First-principles data

## γ-H4NI
HISS results
calculated smallest direct gap: 5.238 eV
hole mass (harmonic mean over directions): 1.440 m_e